DFT results

AgAuSn$_8$ (space group C222); SCAN (remark: doubtful: it includes the strain energy of another functional's geometry); energy of mixing from AuSn4 and AgSn4 in the Ccce structure: 1.644 meV/atom